Relaxed structures from a DFT study of an As dangling bond (backed by one Al, one Ga and one In) near the interface of Al2O3 on As-terminated In0.5Ga0.5As(001)

They can include metastable forms and reference structures, such as a clean host or a free molecule. Learned potentials proposed many of the starting structures, and made any amorphous part.

A reaction's end (Al58As56Ga24H4In24O81), relaxed in r2SCAN:
247
Lattice="11.849 0 0 0 11.7451 0 -0.5169 -0.4714 31.2563" pbc="T T T"
As 3.752 4.25 0.017
As 0.829 0.681 0.241
As 8.193 7.769 0.242
As 7.981 1.832 0.27
As 10.688 4.839 0.395
As 0.708 6.505 0.494
As 3.5 9.429 0.701
As 9.713 9.691 0.659
In 5.851 8.707 1.534
In 0.011 2.776 1.586
In 5.653 3.202 1.557
Ga 2.661 11.565 1.619
Ga 2.753 5.635 1.747
Ga 8.672 11.693 1.816
Ga 9.072 5.949 1.867
In 11.784 8.601 1.914
As 4.194 1.383 2.954
As 7.453 4.414 3.08
As 4.234 7.159 3.105
As 10.167 1.39 3.16
As 7.293 10.17 3.206
As 1.488 4.158 3.274
As 1.457 10.163 3.313
As 10.187 7.302 3.522
In 5.682 -0.05 4.599
Ga 2.899 2.738 4.641
Ga 8.732 2.825 4.582
Ga 2.878 8.632 4.634
In 5.772 5.725 4.652
In 11.655 11.625 4.714
In -0.078 5.642 4.768
Ga 8.686 8.758 4.771
As 1.489 1.318 6.131
As 7.349 1.367 6.071
As 4.217 4.221 6.138
As 1.506 7.2 6.145
As 4.178 10.159 6.114
As 10.062 4.238 6.153
As 7.323 7.229 6.155
As 10.075 10.184 6.209
Ga 8.7 -0.079 7.597
In 5.796 2.786 7.636
In 11.716 2.785 7.591
Ga 2.839 5.711 7.581
Ga 8.71 5.758 7.596
In 5.756 8.713 7.633
In 11.711 8.659 7.608
Ga 2.812 11.59 7.612
As 4.181 1.313 9.094
As 10.093 1.342 9.06
As 1.448 4.281 9.056
As 7.36 4.301 9.091
As 4.165 7.188 9.057
As 10.078 7.211 9.077
As 1.446 10.137 9.089
As 7.365 10.192 9.083
In -0.167 -0.129 10.539
Ga 2.806 2.811 10.521
Ga 8.75 2.828 10.511
In 11.654 5.706 10.534
Ga 2.797 8.625 10.53
Ga 8.723 8.716 10.547
In 5.783 -0.125 10.601
In 5.729 5.745 10.571
As 1.406 1.393 11.983
As 7.392 1.418 12.014
As 10.098 4.217 12.04
As 1.387 7.176 11.992
As 7.33 7.237 12.001
As 4.2 10.059 11.983
As 10.101 10.172 12.038
As 4.145 4.251 12.052
Ga 2.808 -0.152 13.294
Ga 8.677 5.717 13.398
Ga 8.778 -0.012 13.473
Ga 2.688 5.681 13.476
In -0.169 8.654 13.498
In -0.152 2.797 13.596
In 5.812 2.848 13.55
In 5.769 8.651 13.587
As 4.151 1.253 14.781
As 1.438 10.257 14.808
As 4.015 7.137 14.925
As 9.984 7.147 14.869
As 7.431 10.281 14.886
As 10.132 1.352 15.141
As 1.399 4.257 15.135
As 7.328 4.434 15.051
Ga 8.796 8.787 16.312
Ga 2.856 8.875 16.276
In 5.639 -0.193 16.359
Ga 2.795 2.531 16.403
Ga 8.698 2.939 16.463
In 11.537 5.793 16.482
In -0.089 -0.229 16.599
In 5.513 5.733 16.562
As 0.762 7.985 17.506
As 6.592 7.978 17.507
As 4.558 3.542 17.747
H 8.419 0.347 17.769
As 2.115 0.583 17.767
As 7.308 1.384 17.77
As 10.647 9.474 17.927
As 4.686 9.618 17.87
As 9.98 4.527 18.246
H 1.089 7.693 18.958
Al 2.992 3.93 19.437
O 9.612 -0.235 19.789
Al -0.18 3.752 19.85
O 1.395 4.659 19.762
O 6.875 5.888 19.82
O -0.033 1.969 19.949
Al 6.913 7.842 19.899
Al 8.629 5.717 19.982
Al 1.54 1.054 20.053
Al 7.411 1.76 20.199
O 6.943 9.611 20.195
O 4.484 0.336 20.368
O 8.764 7.495 20.405
Al 10.376 1.088 20.525
O 9.082 2.353 20.53
Al 8.318 10.681 20.529
O 2.715 2.463 20.591
O 3.803 5.145 20.569
Al 5.608 10.805 20.602
O 6.031 2.784 20.744
Al 4.435 1.945 20.823
O 7.1 0.171 20.945
Al 5.458 5.734 20.854
Al 2.134 5.816 21.058
O 5.448 7.504 21.07
O 1.091 -0.103 21.275
O 2.641 7.502 21.426
O 11.118 3.859 21.583
O 8.712 4.988 21.628
O 0.395 6.398 21.586
Al 9.824 8.26 21.669
O -0.325 8.899 21.869
O 9.111 9.889 21.908
Al 9.292 3.346 22.018
Al 4.158 8.298 22.017
O 4.749 10.015 22.02
O 10.449 0.828 22.325
O 6.187 5.137 22.404
Al 1.083 7.862 22.38
Al 0.636 10.418 22.373
O 4.343 2.664 22.538
Al 6.116 3.34 22.491
O 1.933 4.701 22.521
Al 0.144 5.002 22.593
O 7.753 2.592 22.665
Al 2.675 3.182 22.925
Al 7.845 5.929 22.925
O 9.271 7.171 22.991
O 1.908 9.407 23.038
Al 9.71 10.901 23.22
Al 11.317 1.9 23.444
O 1.199 2.341 23.506
Al 4.808 10.988 23.56
O 10.047 3.107 23.697
O 4.103 7.685 23.722
O 5.894 0.765 23.781
O 11.396 10.816 23.817
O 8.458 0.058 24.03
Al 7.473 1.525 24.041
O 3.539 0.522 24.129
O 1.27 7.285 24.074
O 7.062 7.148 24.17
O 6.07 3.148 24.348
O -0.394 5.202 24.28
O 8.219 4.905 24.411
O 6.161 10.047 24.384
Al 4.648 1.917 24.535
Al 8.769 7.748 24.602
Al 2.582 8.553 24.558
O 9.041 9.466 24.588
O 3.24 3.291 24.722
Al 5.397 7.162 24.788
O 3.755 9.958 24.781
Al 9.908 4.478 24.872
Al 7.724 10.51 25.033
O -0.317 1.487 25.227
Al 6.677 4.536 25.222
Al 0.875 6.033 25.268
Al 1.477 2.386 25.353
O 5.172 5.472 25.376
Al -0.235 -0.314 25.455
Al 2.969 -0.326 25.63
O 8.005 1.774 25.794
Al 3.649 4.591 25.927
O 2.519 5.878 25.919
O 9.547 6.899 25.896
Al 5.298 9.856 25.941
O 1.299 10.763 25.933
O 2.471 1.28 26.312
O 0.989 3.714 26.326
O 5.327 8.116 26.292
O 2.231 8.453 26.34
Al 9.76 1.757 26.424
O 5.011 1.899 26.365
O 9.891 3.63 26.391
O 10.154 -0.071 26.461
O 7.037 10.403 26.661
O 0.307 6.646 26.818
O 4.302 11.02 26.833
Al 6.653 2.202 26.884
O 6.807 3.993 26.887
Al 10.637 7.494 27.122
O 11.117 9.202 27.134
Al 2.129 6.938 27.448
Al 1.098 9.557 27.358
Al 3.521 1.958 27.642
O 3.556 3.798 27.564
Al 10.451 10.684 27.937
Al 5.161 7.605 28.002
Al 1.137 3.674 28.068
Al 9.791 3.899 28.18
O 3.839 6.48 28.181
O 9.676 2.094 28.257
Al 6.836 4.977 28.348
O 6.665 6.713 28.32
O 0.255 11.097 28.347
O 8.42 8.677 28.413
Al 7.574 10.181 28.353
O 7.085 1.656 28.475
O 1.794 2.058 28.613
Al 4.405 10.891 28.574
O -0.447 4.226 28.711
O 8.53 5.015 28.725
O 1.707 5.356 28.69
O 1.574 8.293 28.663
O 10.366 6.856 28.769
O 4.421 9.025 28.752
O 8.981 11.244 28.791
O 4.406 1.027 28.922
O 2.652 10.832 29.038
Al 3.587 4.927 29.077
Al 8.485 7.036 29.074
O 6.147 10.909 29.163
Al 1.361 0.403 29.325
Al 8.626 1.171 29.338
O 5.482 4.426 29.322
Al -0.038 5.862 29.351
Al 2.815 9.104 29.64
Al 5.995 0.886 29.676
H 5.532 4.293 30.285
H 9.605 9.489 30.493

A reaction's end (Al58As56Ga24H4In24O81), relaxed in HSE06:
247
Lattice="11.849 0 0 0 11.7451 0 -0.5169 -0.4714 31.2563" pbc="T T T"
As 3.747 4.232 0.006
As 0.833 0.683 0.241
As 7.982 1.824 0.266
As 8.193 7.771 0.256
As 10.695 4.835 0.386
As 0.704 6.497 0.487
As 3.482 9.398 0.706
As 9.712 9.677 0.666
In 5.847 8.713 1.532
In 0.017 2.777 1.581
In 5.644 3.204 1.559
Ga 2.667 11.559 1.612
Ga 2.762 5.64 1.735
Ga 8.676 11.685 1.814
Ga 9.074 5.942 1.861
In 11.789 8.594 1.904
As 4.197 1.38 2.953
As 7.448 4.408 3.074
As 4.242 7.161 3.1
As 10.172 1.39 3.152
As 7.288 10.171 3.203
As 1.486 4.166 3.264
As 1.453 10.16 3.304
As 10.193 7.3 3.513
In 5.682 -0.05 4.6
Ga 2.893 2.739 4.635
Ga 8.733 2.822 4.578
In 5.774 5.725 4.648
Ga 2.876 8.63 4.629
In 11.656 11.623 4.705
In -0.077 5.644 4.763
Ga 8.685 8.756 4.764
As 1.48 1.319 6.126
As 7.345 1.367 6.07
As 4.218 4.222 6.132
As 10.066 4.24 6.148
As 1.5 7.2 6.144
As 4.179 10.159 6.111
As 7.319 7.228 6.152
As 10.079 10.185 6.203
Ga 8.7 -0.079 7.596
In 5.793 2.789 7.632
In 11.714 2.786 7.589
Ga 2.838 5.712 7.58
Ga 8.711 5.759 7.595
In 5.755 8.713 7.628
In 11.71 8.661 7.605
Ga 2.809 11.593 7.61
As 4.183 1.316 9.093
As 10.095 1.344 9.06
As 1.441 4.283 9.056
As 7.353 4.302 9.09
As 4.168 7.191 9.057
As 10.081 7.214 9.077
As 1.439 10.14 9.089
As 7.359 10.191 9.081
In -0.169 -0.126 10.541
Ga 2.804 2.815 10.523
Ga 8.747 2.829 10.513
In 11.655 5.711 10.535
Ga 2.795 8.629 10.532
Ga 8.722 8.718 10.549
In 5.782 -0.122 10.598
In 5.727 5.747 10.569
As 1.4 1.396 11.986
As 7.384 1.418 12.017
As 10.099 4.223 12.041
As 1.383 7.181 11.997
As 7.322 7.24 12.003
As 4.204 10.065 11.985
As 10.103 10.175 12.041
As 4.148 4.256 12.055
Ga 2.809 -0.144 13.297
Ga 8.671 5.72 13.399
Ga 8.776 -0.01 13.478
Ga 2.689 5.687 13.482
In -0.169 8.66 13.502
In -0.156 2.802 13.596
In 5.809 2.85 13.552
In 5.766 8.654 13.588
As 4.15 1.263 14.791
As 1.439 10.26 14.812
As 4.02 7.143 14.935
As 9.985 7.152 14.87
As 7.418 10.283 14.89
As 10.135 1.358 15.144
As 1.389 4.265 15.138
As 7.32 4.435 15.055
Ga 8.795 8.793 16.307
Ga 2.855 8.881 16.286
In 5.636 -0.185 16.364
Ga 2.785 2.544 16.408
Ga 8.7 2.947 16.469
In 11.532 5.803 16.486
In -0.08 -0.217 16.594
In 5.511 5.734 16.57
As 0.745 8 17.497
As 6.585 7.983 17.508
H 8.427 0.349 17.767
As 2.125 0.583 17.772
As 7.313 1.382 17.77
As 4.564 3.534 17.756
As 10.647 9.492 17.91
As 4.698 9.62 17.87
As 9.987 4.527 18.251
H 1.067 7.707 18.948
Al 2.997 3.921 19.454
O 9.604 -0.23 19.792
O 1.403 4.649 19.772
O 6.879 5.895 19.829
Al -0.174 3.744 19.859
Al 6.913 7.843 19.903
O -0.032 1.962 19.957
Al 8.632 5.721 19.991
Al 1.538 1.044 20.064
Al 7.417 1.752 20.2
O 6.944 9.61 20.202
O 4.485 0.33 20.369
O 8.767 7.496 20.409
Al 10.376 1.083 20.534
O 9.085 2.352 20.532
Al 8.317 10.682 20.533
O 2.719 2.459 20.631
O 3.809 5.141 20.577
Al 5.607 10.801 20.604
O 6.039 2.776 20.745
Al 4.447 1.936 20.826
O 7.096 0.166 20.942
Al 5.463 5.736 20.861
Al 2.14 5.809 21.068
O 5.448 7.502 21.076
O 1.077 -0.121 21.273
O 2.643 7.497 21.43
O 11.124 3.854 21.589
O 8.718 4.985 21.633
O 0.406 6.385 21.592
Al 9.815 8.261 21.677
O -0.332 8.882 21.877
O 9.117 9.894 21.909
Al 9.296 3.342 22.019
Al 4.156 8.296 22.021
O 4.746 10.014 22.022
O 10.451 0.825 22.328
O 6.195 5.13 22.405
Al 1.084 7.852 22.383
Al 0.622 10.404 22.373
O 4.362 2.652 22.542
Al 6.126 3.332 22.49
O 1.943 4.692 22.523
Al 0.158 4.991 22.6
O 7.759 2.585 22.667
Al 2.683 3.163 22.89
Al 7.849 5.92 22.932
O 9.252 7.176 22.994
O 1.897 9.398 23.036
Al 9.702 10.89 23.237
Al 11.328 1.897 23.433
O 1.208 2.339 23.486
Al 4.805 10.984 23.564
O 10.053 3.098 23.693
O 4.102 7.686 23.724
O 5.897 0.758 23.797
O 11.39 10.809 23.82
O 8.453 0.057 24.04
Al 7.47 1.527 24.048
O 3.545 0.517 24.128
O 1.272 7.276 24.074
O 7.055 7.127 24.185
O 6.083 3.141 24.349
O -0.393 5.197 24.283
O 8.229 4.901 24.417
O 6.149 10.038 24.385
Al 4.649 1.915 24.533
Al 8.758 7.749 24.606
Al 2.576 8.549 24.555
O 9.022 9.468 24.576
O 3.241 3.284 24.706
Al 5.387 7.153 24.791
O 3.747 9.955 24.781
Al 9.915 4.455 24.866
Al 7.707 10.508 25.027
O -0.287 1.489 25.207
Al 6.675 4.54 25.215
Al 1.493 2.388 25.331
Al 0.873 6.033 25.274
Al -0.221 -0.298 25.448
O 5.161 5.461 25.367
Al 2.972 -0.327 25.628
O 8.003 1.774 25.801
Al 3.633 4.583 25.917
O 2.517 5.882 25.923
O 9.541 6.931 25.906
Al 5.29 9.846 25.941
O 1.301 10.766 25.933
O 2.477 1.281 26.301
O 1.008 3.715 26.309
O 5.319 8.108 26.293
O 2.219 8.453 26.332
Al 9.747 1.763 26.437
O 5.009 1.911 26.362
O 9.896 3.623 26.392
O 10.18 -0.046 26.466
O 7.034 10.387 26.656
O 0.304 6.652 26.821
O 4.302 11.017 26.827
Al 6.649 2.216 26.881
O 6.808 4.005 26.882
Al 10.634 7.505 27.128
O 11.114 9.212 27.143
Al 2.128 6.945 27.445
Al 1.094 9.557 27.352
Al 3.519 1.959 27.634
O 3.543 3.799 27.558
Al 10.469 10.704 27.936
Al 5.157 7.605 28.005
Al 1.153 3.677 28.051
Al 9.793 3.904 28.184
O 3.833 6.487 28.188
O 9.666 2.103 28.263
Al 6.835 4.985 28.345
O 6.661 6.718 28.327
Al 7.579 10.181 28.346
O 0.274 11.095 28.35
O 8.414 8.678 28.432
O 7.081 1.666 28.471
O 1.801 2.058 28.603
Al 4.411 10.894 28.568
O -0.438 4.223 28.693
O 8.527 5.019 28.721
O 1.706 5.357 28.686
O 1.583 8.306 28.654
O 10.363 6.854 28.769
O 4.428 9.03 28.752
O 8.987 11.248 28.776
O 4.412 1.028 28.909
Al 3.582 4.93 29.07
Al 8.483 7.04 29.081
O 2.67 10.84 29.058
O 6.153 10.914 29.153
Al 1.376 0.406 29.328
Al 8.618 1.171 29.333
O 5.476 4.439 29.311
Al -0.039 5.856 29.34
Al 2.821 9.11 29.639
Al 5.996 0.887 29.666
H 5.514 4.276 30.267
H 9.578 9.487 30.497
